monoclinic HfO2 in P21/c, Sr on Hf's site next to W on Hf's site, charge -2, spin 1, about C1 symmetry, nucleus: Hf with 7 O at 2.06 to 2.26 Å, 3.4 Å from the atom with the most spin
functional: PBEsol on HSE06 geometries
spin-up minus spin-down electron count in the atom's Voronoi cell: 0.009 electrons

beta-Si3N4 in P6_3/m, pair made of germanium substituting for silicon and carbon substituting for silicon, charge -1, spin 1/2, about C1 symmetry, nucleus: Si with 4 N at 1.73 to 1.77 Å, 2.99 Å from the atom with the most spin
functional: r2SCAN on HSE06 geometries
spin-up minus spin-down electron count in the atom's Voronoi cell: 0.023 electrons